Simulation summary

[evGW0@r2SCAN] ordered Sn₀.₂₅Ge₀.₇₅S₂ in P-4, #81: calculated band gap = 3.91 eV